{"formula": "InGaAsSb", "sg": "I212121", "case": "neutral Sb interstitial, 32-atom cell", "xc": "HSE", "computed energy separation between the highest filled and lowest empty states [eV]": 0.000}
{"formula": "triclinic Ga4 I1 In4 Te7", "sg": "#1", "case": "dopant pair: middle", "xc": "HSE", "computed energy separation between the highest filled and lowest empty states [eV]": 0.000}
{"formula": "monoclinic In2 N1 P1", "sg": "#8", "case": "O_{P} (site 3 of 3), site fraction 1/9", "xc": "HSE", "computed energy separation between the highest filled and lowest empty states [eV]": 0.000}
{"formula": "trigonal ordered PbSn₂S₁.₅Se₁.₅", "sg": "#156", "xc": "GGA-PBEsol", "computed energy separation between the highest filled and lowest empty states [eV]": 0.000}
{"formula": "rhombohedral Li1 O6 Sr3 Ta1", "sg": "#167", "case": "neutral Li_{Ta}, simulation box of 44 atoms", "xc": "DD-RSH-CAM", "computed energy separation between the highest filled and lowest empty states [eV]": 3.707, "M_tot per cell [μ_B]": 4, "largest atomic spin magnetic moment [μ_B]": 0.663}
{"formula": "Zn2GeSiN4", "sg": "I-42m", "case": "neutral Si vacancy, 40-atom cell", "xc": "PBEsol+D3(BJ)", "computed energy separation between the highest filled and lowest empty states [eV]": 0.000}
{"formula": "LiBrF4", "sg": "I-4", "case": "neutral Br interstitial, 48-atom cell", "xc": "GGA-PBEsol", "computed energy separation between the highest filled and lowest empty states [eV]": 0.000}
{"formula": "monoclinic ordered SnSi₁.₅Ge₁.₅C", "sg": "#5", "case": "In_{Sn}, site fraction 1/6", "xc": "DFT-LDA", "computed energy separation between the highest filled and lowest empty states [eV]": 0.000}
{"formula": "monoclinic Ag2 C1 O3", "sg": "#11", "case": "P_{C}, P doping level: 25%", "xc": "DFT-LDA", "computed energy separation between the highest filled and lowest empty states [eV]": 0.000}
{"formula": "monoclinic Mn3 Na1 O6", "sg": "#12", "case": "S_{O} (site 1 of 2), site fraction 1/18", "xc": "revPBE0", "remark": "doubtful", "computed energy separation between the highest filled and lowest empty states [eV]": 0.000}
{"formula": "orthorhombic Ca3 O1 Si1", "sg": "#74", "xc": "PBEsol+D3(BJ)", "computed energy separation between the highest filled and lowest empty states [eV]": 0.018}
{"formula": "monoclinic Cd1 Hg6 Te7", "sg": "#8", "xc": "HSEsol", "computed energy separation between the highest filled and lowest empty states [eV]": 0.093}
{"formula": "trigonal ordered Cs₀.₅Rb₁.₅KBi", "sg": "#156", "xc": "DFT-LDA", "computed energy separation between the highest filled and lowest empty states [eV]": 0.000}
{"formula": "monoclinic ordered GaP₀.₂₅As₀.₆₂₅Sb₀.₁₂₅", "sg": "#6", "xc": "DFT-LDA", "computed energy separation between the highest filled and lowest empty states [eV]": 0.053}
{"formula": "rhombohedral Ca3 O6 U1", "sg": "#148", "case": "neutral V_{U} (site 1 of 2), simulation box of 40 atoms", "xc": "HSE", "computed energy separation between the highest filled and lowest empty states [eV]": 2.724, "M_tot per cell [μ_B]": 6, "largest atomic spin magnetic moment [μ_B]": 0.938}
{"formula": "rhombohedral As7 Ga6 In1", "sg": "#160", "case": "neutral V_{As} (site 6 of 7), simulation box of 42 atoms", "xc": "r²SCAN+D3(BJ)", "computed energy separation between the highest filled and lowest empty states [eV]": 0.000}
{"formula": "In4GaAl3Sb8", "sg": "P1", "case": "neutral Sb vacancy (site 5 of 8), 32-atom cell", "xc": "AM05", "computed energy separation between the highest filled and lowest empty states [eV]": 0.000}
{"formula": "Sc2Cu2Hf2AsS7", "sg": "P21/m", "case": "middle pair", "xc": "HSE", "computed energy separation between the highest filled and lowest empty states [eV]": 0.000}
{"formula": "tetragonal Hg3 S4 Sn1", "sg": "#121", "case": "In_{Sn}, site fraction 1/4", "xc": "GGA-PBEsol", "computed energy separation between the highest filled and lowest empty states [eV]": 0.000}
{"formula": "scheelite-type SrMoO₄", "case": "Pd_{Mo}, site fraction 1/4", "xc": "TM", "computed energy separation between the highest filled and lowest empty states [eV]": 1.076}
{"formula": "tetragonal ordered Ge₀.₆Si₀.₄", "sg": "#119", "case": "neutral Siᵢ, simulation box of 30 atoms", "xc": "GFN1-xTB (tight binding)", "computed energy separation between the highest filled and lowest empty states [eV]": 0.000}
{"formula": "PdSe2", "sg": "Pbca", "case": "In substituting for Pd, 1 in 8", "xc": "AM05", "computed energy separation between the highest filled and lowest empty states [eV]": 0.000}
{"formula": "rhombohedral Ga1 In5 N6", "sg": "#146", "case": "P_{N} (site 4 of 4), site fraction 1/12", "xc": "WC", "computed energy separation between the highest filled and lowest empty states [eV]": 0.000}
{"formula": "monoclinic As1 Ga6 Sb5", "sg": "#5", "xc": "DFT-LDA", "computed energy separation between the highest filled and lowest empty states [eV]": 0.000}
{"formula": "In4P3Sb", "sg": "P1", "case": "Sn substituting for In (site 1 of 8), 1 in 16", "xc": "HSE", "computed energy separation between the highest filled and lowest empty states [eV]": 0.000}
{"formula": "Hg2Zn2SeTe3", "sg": "P-4m2", "case": "Cl substituting for Te (next to 2 Hg and 2 Zn), 1 in 12", "xc": "r²SCAN", "computed energy separation between the highest filled and lowest empty states [eV]": 0.000}
{"formula": "monoclinic Hg2 S1 Te2 Zn1", "sg": "#8", "case": "As_{Te} (site 2 of 4), As doping level: 12.5%", "xc": "HSE", "computed energy separation between the highest filled and lowest empty states [eV]": 0.000}
{"formula": "hexagonal Ba1 Nb1 O3", "sg": "#194", "case": "Sb_{Nb}, site fraction 1/8", "xc": "M08-SO", "computed energy separation between the highest filled and lowest empty states [eV]": 3.698}
{"formula": "hexagonal ordered In₀.₅Ga₀.₅S₀.₅Te₀.₅", "sg": "#187", "case": "Sb_{Te}, site fraction 1/8", "xc": "HSE06+D3(BJ)", "computed energy separation between the highest filled and lowest empty states [eV]": 0.000}
{"formula": "monoclinic ordered Mg₀.₅Zn₁.₅SiO₄", "sg": "#5", "case": "neutral V_{Zn} (site 2 of 2), simulation box of 28 atoms", "xc": "r²SCANh", "remark": "doubtful: the k-mesh, or the interpolation on it, may be too coarse", "computed energy separation between the highest filled and lowest empty states [eV]": 0.283}
{"formula": "InVO₄-I", "case": "Cd_{In} (site 1 of 2), site fraction 1/4", "xc": "RS-DDH", "computed energy separation between the highest filled and lowest empty states [eV]": 3.005, "M_tot per cell [μ_B]": 1, "largest atomic spin magnetic moment [μ_B]": 0.398}
{"formula": "InGa4NAs4", "sg": "Cm", "case": "neutral In-on-Ga antisite (site 1 of 4), 30-atom cell", "xc": "HSE", "computed energy separation between the highest filled and lowest empty states [eV]": 0.099}